First-principles data

[RPBE on r2SCAN+rVV10 geometries] w-AlN(0001) capacitor (Pt(111) electrodes, shorted, V = 0), 8 cation planes thick, fcc Pt strained to fit the film, abrupt single-domain model, with 2/3 N added for each outermost cation at its top interface, polarized toward the top interface (remark: not checked against measurements; an electrode reconstructed; an electrode reconstructed in the reference capacitor): change in the top electron barrier on going from the stoichiometric to the off-stoichiometric interface = -0.17 eV
[rev-vdW-DF2] hydroxylated α-cristobalite SiO2(101) (single silanols, 4.9 OH/nm²), band of the O-H stretch of OH bonded to Si (one mode per cell) at the reacting site after the step Zr-O-H* + HfCl4 → Zr-O-HfCl3* + HCl (earlier: ZrCl4 binds at O-H and loses Cl as HCl, then H2O replaces the grafted group's Cl with OH, releasing HCl (three times)), 1.6 nm² supercell (remark: such values missed their lab check in r2SCAN+rVV10; the product may have lower forms): band position (harmonic approximation) = 3662 cm⁻¹
[DFT (r2SCAN)] magnesia (MgO), pair made of substitutional boron on the magnesium site and substitutional boron on the magnesium site, charge -1, C2v symmetry, atom: one of the defect's two B, with 2 O, 1 B and 1 Mg as neighbours: Einstein wavenumber ν̃_E in the stiffest direction with the remaining atoms held fixed = 1128 cm⁻¹, Einstein wavenumber along the intermediate principal axis (all other atoms fixed) = 753 cm⁻¹, lowest vibrational wavenumber from the single-atom partial Hessian (all other atoms frozen) = 514 cm⁻¹
[LAK + Landauer transport] Σ7 (41-50)[0001] symmetric tilt grain boundary in hcp Zr (remark: the same calculation in r2SCAN missed its lab check; may include another fault beside the boundary; a lower structure may exist; may depend on the cell's size; the boundary changed form in its last relaxation): AR = 3.06 fΩ m², average electron reflection coefficient = 58.9 %, Landauer conductance per unit area = 0.1925 ×10¹⁵ S/m²
[transition-state theory on rev-vdW-DF2//r2SCAN+rVV10] (2×1) Si(100) with H on every dimer atom, one each, etch step (*Si)SiBr3 + Br(g) → *Si• + SiBr4(g) (Br• breaking the last Si-Si back bond; once the site has reacted with 2 HBr), surface unit cell of 1.18 nm² (remark: r2SCAN+rVV10 missed its lab check on barriers; a barrierless path may exist; semilocal DFT tends to lower or remove radicals' barriers; the path was followed in a higher electronic state): log10 of the surface reaction rate constant in s⁻¹ at 25 °C, from the adsorbed state = 3.0, log10 of the surface reaction rate constant in s⁻¹ at 250 °C, from the adsorbed state = 6.9, log10 of the surface reaction rate constant in s⁻¹ at 600 °C, from the adsorbed state = 9.0
[DFT (r2SCAN)] MgZnO2 (Pmc21) with Ge on 6.25% of the Zn sites (1.3×10²¹ cm⁻³), ordered alloy, periodic array of neutral dopants, at the undoped r2SCAN lattice, site symmetry m (remark: not checked against measurements; another form is close in energy, and other methods may prefer it): Δa/a₀ on relaxing the cell = -0.041 %, b-axis strain for a fully relaxed cell = -0.028 %, strain along the c axis if the cell were allowed to relax = 0.737 %, linear lattice strain per unit dopant concentration = 1.68 Å^3, calculated strain-induced band-gap shift (dopant lattice strain only) = -0.031 eV
[DFT-LDA] an α-In2Se3-type monolayer of Ga2Se2Te (Se-Ga-Se-Ga-Te from the bottom), the polar form is the one with its fourfold metal below, in the reversed form with its fourfold metal above, on the polar form's lattice (remark: not checked against measurements; the gap closes away from the polar form, so it's sensitive to the k-mesh): relative energy with respect to the polar structure = 30.10 meV per 5-atom cell
[HISS + transition-state theory with a kT/h prefactor] regular Si-O bond near the interface of SiO2 on Si0.5Ge0.5(001) strained to Si, 0.8 Å into the amorphous SiO2 from interface 1, total charge 0, reaction: Si-O + HF → Si-F + H-O (remark: one path at one site in one model; an end point may not be fully relaxed; not checked against measurements): decadic logarithm of the forward rate constant in 1/s, corrected for zero-point energy, at 125 °C = -8.6, decadic logarithm of the forward rate constant in 1/s, corrected for zero-point energy, at 400 °C = 0.4, log10(k_rev/s⁻¹) with zero-point energy correction at 125 °C = 8.8, log10(k_rev/s⁻¹) with zero-point energy correction at 400 °C = 10.7
[r2SCAN+rVV10 on rev-vdW-DF2 geometries] bare hexagonal La2O3(0001), ordered monolayer of C6H6O (R-OH → RO* + H*, R = phenyl, H* on a surface anion) (remark: not checked against measurements; a small difference, which magnifies errors; at one density or more, includes a rearrangement of the surface): energy change per molecule added on taking the packing density from 2.99 to 3.74 per nm² (negative if energy is released) = -2.6 eV, energy change per molecule added on taking the packing density from 3.74 to 4.99 per nm² (negative if energy is released) = -1.5 eV
[r2SCAN ΔSCF on HSE06+D3(BJ) geometries] amorphous Al2O3 film on a monolayer of MoS2, Mo atom (bonded to 5 S at 2.37 to 2.39 Å; 2.4 Å from the defect's centre; 2.9 Å into the monolayer MoS2 from the other interface) at an S vacancy (charge -2; spin moment 2 μB; 1.6 Å into the monolayer MoS2 from the interface) in a stack (remark: atoms' shifts narrowly missed their lab check; one small model of the interface; the mean of any spin-split line): molybdenum 3d binding-energy shift relative to the mean line inside defect-free monolayer MoS2 = -1.61 eV
[rev-vdW-DF2] Al(CH3)2Cl on Al-terminated D0₂₃-ZrAl3(110) (remark: this method missed its lab check; some starts fell apart, so it may be short-lived): chemisorption or physisorption energy (negative if bound) = -1.46 eV, reaction energy to form it from solid aluminum and gaseous CH4, HCl and H2 = -1.32 eV
[DD-r2SCAN + one-dimensional multiphonon theory with HSE06 coupling] HfO2 (Pca21), Sr on Hf's site, net spin 2 μB at charge +2 and 1 μB at charge +1, in a metastable form at charge +1 (remark: the same atoms are lower as another defect; from an extrapolated curve; such values missed their lab check badly, and real capture can be far faster): hole trapping cross-section at 300 K, direct multiphonon mechanism, trap charge +1 before capture = 1.3e-16 cm²
[RPBE//r2SCAN+rVV10] clean anatase TiO2(001), etch step CH3Cl(g) → CH3 (on 1 O) + Cl (on 1 Ti), with the surface's Ti-O parted (CH3Cl breaking its C-Cl bond), surface unit cell of 1.28 nm² (remark: not checked against measurements; the surface is metastable, as it has a lower form): intrinsic activation energy (relative to the adsorbed reactant) = 0.93 eV, apparent activation barrier relative to the separated reactants = 0.95 eV, energy barrier for the back reaction = 1.69 eV
[HSE06 on r2SCAN geometries] amorphous In-Ga-Zn oxide (In:Ga:Zn = 1:1:4), Zn atom (bonded to 4 O; to 5 O without the defect; 2.33 Å from the defect) at interstitial H (charge +1; as a hydroxyl; nearest metals Zn at 2.3 Å, Ga at 2.4 Å, Zn at 2.5 Å, Ga at 2.6 Å and Zn at 3.1 Å) (remark: such values missed their lab check; a learned potential made the glass; includes a lasting rearrangement of the glass; the sign means little, as η is near 1): ⁶⁷Zn NQCC (C_Q) = -10.0 MHz
[ωB97M-V/SMD//B3LYP-D4] third intermediate in the aqueous cleavage of the Si-N bond of Si(OSiH3)2(NH2)-NHSiH3 (a cluster model of silicon oxynitride) by water (helped by NH3), 3 further explicit waters, etchant at 1 mol/L, associative path; at this point: adduct: Si–N(leaving group) Wiberg bond index = 0.75, net atomic charge of the silicon centre from intrinsic atomic orbitals = 1.76 e, net atomic charge of the leaving N from IAO population analysis = -1.17 e
[PBEsol on HSE06 geometries] carbon (C) (#227), pair made of a carbon vacancy and substitutional germanium, charge +1, spin 1/2, about C2h symmetry, nucleus: Ge with 6 C at 2.02 to 2.04 Å, part of the defect, 2.02 Å from the atom with the most spin: Voronoi spin population of the atom = 0.014 electrons
[BEEF-vdW on rescaled rev-vdW-DF2 geometries] substitutional F at a top-layer Al site of the Al-terminated NiAl(100) surface (remark: the same calculation in rev-vdW-DF2 missed its lab check on pure metals; metastable, as the impurity lies over 1 eV lower away from the site): segregation energy relative to the equivalent site 5.7 Å below the surface (negative if this site is favored) = -1.98 eV
[DFT (r2SCAN)] a-InGaZnO (In:Ga:Zn = 5:1:6), Zn atom (bonded to 5 O; 3.24 Å from the defect) at interstitial H (charge -1; as H on metal; nearest metals In at 1.8 Å, Ga at 2.2 Å, Zn at 2.6 Å, Zn at 2.7 Å and Ga at 2.9 Å) (remark: such values missed their lab check; a learned potential made the glass; usually not the lowest form at this charge): ⁶⁷Zn NQCC (C_Q) = 13.5 MHz, quadrupolar asymmetry parameter η_Q = 0.27
[r2SCAN+rVV10] Pca2_1 Hf0.5Zr0.5O2 (011) slab in vacuum (16 cation layers), c-axis polarization, alternating hafnium and zirconium planes, uncovered surfaces (remark: not checked against measurements; it may have no barrier to the lower form; only metastable): cation-plane spacing d(13–14), numbered inwards from the face at the positive end of the polarisation = 1.716 Å, cation-plane spacing d(14–15), numbered inwards from the face at the positive end of the polarisation = 1.958 Å, cation-plane spacing d(15–16), numbered inwards from the face at the positive end of the polarisation = 1.506 Å
[LAK on r2SCAN geometries] amorphous In2O3, O atom (neighbours In at 2.10 Å (which has 5 O), In at 2.15 Å (6 O), In at 2.23 Å (6 O); 1.64 Å from the defect) at an O vacancy holding one H (charge +1; as H on metal; the missing O was bonded to 4 In; nearest metals In at 2.3 Å, In at 2.4 Å, In at 2.5 Å, In at 2.5 Å and In at 3.0 Å) (remark: such values missed their lab check; a learned potential made the glass): ¹⁷O quadrupolar coupling constant C_Q = 3.19 MHz, quadrupolar asymmetry parameter η_Q = 0.34
[r2SCAN on r2SCAN+rVV10 geometries] Na2Si2O5 glass, one H2 molecule, at one cell's bottleneck, in a ring of 2 Na, 3 Si and 5 O atoms, centred 1.74 Å from the nearest atom of the undisturbed glass, closest contact H to O 2.01 Å (remark: not checked against measurements; a learned potential made the glass; bonds of the glass change): gas permeation barrier, taken as the maximum insertion energy along the easiest path through the glass with respect to the free gas = 0.70 eV, energy barrier for diffusion along the easiest path through the glass (highest point minus lowest-energy site) = 0.75 eV
[PBEsol on rescaled r2SCAN geometries] ruthenium metal (Ru) (#194), Si_Ru + O_i defect complex, supercell, N_sites = 96 (remark: not checked against measurements; only an order of magnitude, with no vibrational entropy): equilibrium log₁₀[c_pair/(c_1 c_2)] in dilute solution at 100 °C (c_1 and c_2 for unpaired atoms, all concentrations per host atom) = 17.9, equilibrium log₁₀[c_pair/(c_1 c_2)] in dilute solution at 400 °C (c_1 and c_2 for unpaired atoms, all concentrations per host atom) = 10.0
[HSE06 + one-dimensional multiphonon theory] zinc-blende ZnS (F-43m), S on Zn's site, net spin 1 μB at charge +1 and 0 μB at charge 0 (remark: the carrier changes its orbital on the way; from an extrapolated curve; such values missed their lab check badly, and real capture can be far faster): hole trapping cross-section at 300 K, direct multiphonon mechanism, trap charge 0 before capture = 1.1e-14 cm², hole trapping cross-section at 150 K, direct multiphonon mechanism, trap charge 0 before capture = 1.7e-14 cm², hole trapping cross-section at 450 K, direct multiphonon mechanism, trap charge 0 before capture = 7.8e-15 cm², C_p (300 K, direct multiphonon capture, defect charge q = 0 before capture) = 1.2e-07 cm³/s, E_a of the hole-capture cross-section σ_p(T) around 300 K (initial charge state q = 0) = -0.02 eV
[PBEsol ΔSCF on r2SCAN+rVV10 geometries] pristine monoclinic ZrO2(-111), C atom (bonded to 2 C and F) of intact adsorbed hexafluorobutadiene, θ = 0.75 nm⁻² (remark: its lab check passed, but had no case like this; at best metastable, as a reacted form is lower): C 1s core-level binding energy (CLBE, from the surface's pre-adsorption vacuum level, aligned to one measured peak) = 292.16 eV
[DFT (r2SCAN)] Al3Ni2 (#164), gold diffusion via vacancies, Ni-site substitutional–vacancy pair, vacancy also on the Ni site (remark: this method missed its lab check; the whole cell distorts, so it may depend on the cell's size; an upper bound): Q at fixed vacancy concentration = 2.79 eV
[hybrid DFT (HSE06)] β-trisilicon tetranitride, pair made of hydrogen at an interstitial site and hydrogen at an interstitial site, total magnetization (μB): 0 for q = +2, 1 for q = +1 (remark: one charge is never the lowest (negative U); the pair isn't bound at some charges; one vibration describes it poorly; from an extrapolated curve; such values missed their lab check): Huang-Rhys parameter for charge state +1, from the relaxed geometry of charge state +2 = 26
[DFT (r2SCAN)] clean Mo(110) surface after addition of 3.6 S/nm², recoil ejection of Mo from the surface, θ = 0° kick along the outward normal to Mo, anchored by 10 Mo-Mo and 1 Mo-S bonds, 1.68 Å below the highest atom, 0.84 nm² cell, 0 K: average Mo–Mo bond distance to the substrate before the kick = 2.87 Å, Mo–S distance (bond to the surface, before recoil) = 2.77 Å, q_Bader of the kicked Mo (before the kick) = 0.13 e, mean Bader charge on the bonded Mo neighbors before the kick = 0.11 e, mean Bader charge on the bonded S neighbors before the kick = -0.83 e
[r2SCAN with semicore states] amorphous In-Ga oxide (In:Ga = 2:1), In atom (bonded to 5 O at 2.03 to 2.28 Å), defect-free, quenched sample 4 (remark: such values missed their lab check, which had only other elements; a learned potential made the glass): C_Q (e²qQ/h) of ¹¹⁵In = -217 MHz
[ωB97M-V/SMD//B3LYP-D4] breaking of the Si-C bond in a cluster model of SiC or SiCO, Si(OH)3-CH2Si(OH)3, by H2O in the aqueous phase, pure water, 3 explicit water molecules added, direct adduct-free alternative to the lowest pathway identified (remark: this method missed its lab check): Gibbs energy of activation at 25 °C taken as the largest increase from the reactants or any preceding minimum = 182.7 kJ/mol
[r2SCAN ΔSCF] amorphous Ga-Zn oxide (Ga:Zn = 2:1), Ga atom (neighbours O at 1.81, 1.83 and 1.96 Å; H at 1.68 Å; nearest metal Ga at 2.85 Å; 1.68 Å from the defect) at an O vacancy holding two H (charge +2; as one H on metal and a hydroxyl; the missing O was bonded to 2 Ga and 1 Zn; nearest metals Ga at 1.8 Å, Ga at 1.9 Å, Zn at 3.2 Å, Ga at 3.4 Å and Ga at 3.5 Å) (remark: not checked against measurements; a learned potential made the glass; without the cell's charged background, about 0.2 eV higher per unit of positive charge): Ga 2p core-level binding energy shift relative to the Ga average in the defect-free film = 0.52 eV
[DFT (r2SCAN)] silicon substituting for aluminum near the interface of amorphous Al2O3 on amorphous SiO2, layer: amorphous Al2O3, distance from interface 2: 0.1 Å, bonded atoms: 4 O (remark: one site in one model; one charge is only metastable; the glass itself may hold the carrier; the same calculation in HSE06 missed its lab check): Fermi level above the amorphous Al2O3 VBM at which charge states +1 and 0 have equal formation energy = 4.66 eV
[r2SCAN+rVV10//rev-vdW-DF2] CH3OH* dissociation into CH2OH* + H* on the Rh(111) surface at an acac coverage of 1.3 nm⁻², 1.57 nm² cell, acac: acetylacetonate (remark: the same calculation in rev-vdW-DF2 missed its lab check on clean surfaces' barriers; the slab's lower magnetic state isn't used): reaction barrier measured from the adsorbed reactant = 0.60 eV, activation energy of the reverse reaction from the separately adsorbed products = 0.65 eV